[DLPNO-CCSD(T)/CBS//B3LYP-D4 plus ωB97M-V/SMD solvation] aqueous cleavage of the Si-Si bond of SiF3-SiH2PH2 (a cluster model of phosphorus-doped silicon) by F⁻, extra explicit waters: 3, etchant: 1 M, mechanism: associative (remark: this method missed its lab check; the change with temperature is unreliable): log10(k_Eyring/s⁻¹) per bond at 80 °C with 1 mol/L etchant = 1.9
[LC-ωPBE-D3(BJ)/SMD//B3LYP-D4] HF attack on a SiF₃-OSiH₃ cluster representing SiO₂ with Si–O bond rupture in aqueous medium, 1 M etchant, no further explicit water, associative path (remark: this method missed its lab check; the change with temperature is unreliable): log10(k_Eyring/s⁻¹) per bond at 80 °C with 1 mol/L etchant = -3.2
[ωB97M-V/C-PCM//B3LYP-D4] aqueous cleavage of the Si-O bond of Si(OH)3-OGe(OH)3 (a cluster model of SiGe's oxide) by HF with H3PO4, 3 additional explicit water molecules, 1 M preassociated etchant, associative pathway (remark: this method missed its lab check; the change with temperature is unreliable): base-10 logarithm of the per-bond Eyring rate in s⁻¹ at 80 °C and a pre-associated etchant concentration of 1 mol L⁻¹ = -0.3, base-10 logarithm of the per-bond Eyring rate in s⁻¹ at 160 °C and a pre-associated etchant concentration of 1 mol L⁻¹ = -0.3
[r²SCAN-D4/SMD//B3LYP-D4] aqueous cleavage of the Ge-Ge bond of Ge(OGeH3)3-GeH3 (a cluster model of germanium under its native oxide) by F⁻, extra explicit waters: 3, etchant: 1 M, mechanism: associative (remark: this method missed its lab check; the change with temperature is unreliable; rough, as its top isn't a saddle; ωB97M-V's barriers for Ge and SiGe are far above those from measured etch rates): log10(k_Eyring/s⁻¹) per bond at 80 °C with 1 mol/L etchant = -8.5
[r²SCAN-D4/SMD//B3LYP-D4] H₃PO₄ attack on a Ga(OH)F(H₂O)-OGa(OH)₂(H₂O) cluster representing Ga₂O₃ with Ga–O bond rupture in aqueous medium, 1 M etchant, 3 more waters treated explicitly, bond from the metal to the incoming group forms first (remark: this method missed its lab check; the change with temperature is unreliable; the metal has fewer neighbors than in many solids, so may react far more easily than its film; the metal may hold too few waters; ωB97M-V's barriers on metals are below measured ones; forms with a further bridge, which can be much lower, were left out): log10(k_Eyring/s⁻¹) per bond at 80 °C with 1 mol/L etchant = 5.1, log10(k_Eyring/s⁻¹) per bond at 160 °C with 1 mol/L etchant = 6.5
[ωB97M-V/C-PCM//B3LYP-D4] HF cleavage of the Si-O bond of Si(C₂H₅)(CH₃)₂-OSiH₃, a cluster model of a silylated oxide or low-k film, in water, direct mechanism with no adduct intermediate, 3 additional explicit waters, etchant concentration 1 mol/L (remark: this method missed its lab check; the change with temperature is unreliable): log10(k_Eyring/s⁻¹) per bond at 80 °C with 1 mol/L etchant = -6.4
[LC-ωPBE-D3(BJ)/SMD//B3LYP-D4] Si–N bond cleavage in water of the SiRN model cluster Si(SiH₃)₃–NHSiH₃ by H₃PO₄, direct mechanism with no adduct intermediate, 3 additional explicit waters, etchant concentration 1 mol/L (remark: this method missed its lab check; the change with temperature is unreliable; rough, as its top isn't a saddle; ωB97M-V's Si-N barriers are far below those from measured etch rates): log10(k_Eyring/s⁻¹) per bond at 80 °C with 1 mol/L etchant = 3.4, log10(k_Eyring/s⁻¹) per bond at 160 °C with 1 mol/L etchant = 3.3
[PBE0-D3(BJ)/SMD//B3LYP-D4] aqueous cleavage of the Si-O bond of Si(OSiH3)2(SiH3)-OSiH3 (a cluster model of silicon's native oxide) by H3PO4, extra explicit waters: 3, etchant: 1 M, mechanism: associative (remark: this method missed its lab check; the change with temperature is unreliable): log10(k_Eyring/s⁻¹) per bond at 80 °C with 1 mol/L etchant = -0.3, log10(k_Eyring/s⁻¹) per bond at 160 °C with 1 mol/L etchant = -0.1
[ωB97M-V/C-PCM//B3LYP-D4] wet chemical oxidation of the Ge-Si bond in SiGe (cluster model Ge(OH)₃-SiH₃) by HO₂⁻ in water, 3 extra explicit H2O, [etchant] = 1 M, multistep oxidation pathway (remark: this method missed its lab check; the change with temperature is unreliable; ωB97M-V's barriers for Ge and SiGe are far above those from measured etch rates): log10(k_Eyring/s⁻¹) per bond at 80 °C with 1 mol/L etchant = 0.6
[r²SCAN-D4/SMD//B3LYP-D4] HF attack on a Si(OH)F₂-GeH₃ cluster representing SiGe with Si–Ge bond rupture in aqueous medium, extra explicit waters: 3, etchant: 1 M, mechanism: associative (remark: this method missed its lab check; the change with temperature is unreliable; ωB97M-V's barriers for Ge and SiGe are far above those from measured etch rates): log10(k_Eyring/s⁻¹) per bond at 80 °C with 1 mol/L etchant = 1.9
[r²SCAN-D4/SMD//B3LYP-D4] Ge-Si bond breaking by HF(aq) plus H₃O⁺(aq) in SiGe modeled as a GeH(OH)₂-SiH₃ cluster, 3 additional explicit water molecules, 1 M preassociated etchant, associative pathway (remark: this method missed its lab check; the change with temperature is unreliable; ωB97M-V's barriers for Ge and SiGe are far above those from measured etch rates): base-10 logarithm of the per-bond Eyring rate in s⁻¹ at 80 °C and a pre-associated etchant concentration of 1 mol L⁻¹ = -12.6
[r²SCAN-D4/SMD//B3LYP-D4] water-only wet etch step on an oxidized Mo nitride surface (cluster MoO₂(OH)-NHMoO₂OH, Mo-N bond hydrolyzed), microsolvated by 3 additional waters, hydrolysis in pure water (remark: this method missed its lab check; the change with temperature is unreliable; the metal has fewer neighbors than in many solids, so may react far more easily than its film; the metal may hold too few waters; ωB97M-V's barriers on metals are below measured ones; forms with a further bridge, which can be much lower, were left out): log10 of the reaction rate per bond in 1/s from the Eyring equation for pure water at 80 °C = 11.8, log10 of the reaction rate per bond in 1/s from the Eyring equation for pure water at 160 °C = 12.0
[ωB97M-V/C-PCM//B3LYP-D4] the aqueous cleavage of the Nb-O bond of NbO(OH)2-ONbO(OH)2 (a cluster model of Nb2O5) by HF2⁻, 3 further explicit waters, etchant at 1 mol/L, a path on which the metal first binds the new group (remark: this method missed its lab check; the change with temperature is unreliable; rough, as its top isn't a saddle; the metal has fewer neighbors than in many solids, so may react far more easily than its film; the metal may hold too few waters; ωB97M-V's barriers on metals are below measured ones; forms with a further bridge, which can be much lower, were left out): log10(k_Eyring/s⁻¹) per bond at 80 °C with 1 mol/L etchant = 3.4
[r²SCAN-D4/SMD//B3LYP-D4] Si(OH)F₂–GeH₃ + H2O (aqueous Si–Ge cleavage, SiGe cluster model), associative mechanism, in pure water, 3 extra water molecules treated explicitly (remark: this method missed its lab check; the change with temperature is unreliable; ωB97M-V's barriers for Ge and SiGe are far above those from measured etch rates): log10 of the reaction rate per bond in 1/s from the Eyring equation for pure water at 80 °C = 3.0, log10 of the reaction rate per bond in 1/s from the Eyring equation for pure water at 160 °C = 3.3
[LC-ωPBE-D3(BJ)/SMD//B3LYP-D4] low-k OSG Si-O scission by OH⁻(aq) with N(CH₃)₄⁺(aq) (cluster model Si(CH₃)₂(OH)-OSi(OH)₃), 3 additional explicit water molecules, 1 M preassociated etchant, associative pathway (remark: this method missed its lab check; the change with temperature is unreliable): base-10 logarithm of the per-bond Eyring rate in s⁻¹ at 80 °C and a pre-associated etchant concentration of 1 mol L⁻¹ = -0.7
[r²SCAN-D4/SMD//B3LYP-D4] OH⁻ attack on the Si-Si bond of SiF₃-SiH₂CH₃ in aqueous solution (carbon-doped silicon cluster model), extra explicit waters: 3, etchant: 1 M, mechanism: associative (remark: this method missed its lab check; the change with temperature is unreliable): log10(k_Eyring/s⁻¹) per bond at 80 °C with 1 mol/L etchant = -0.4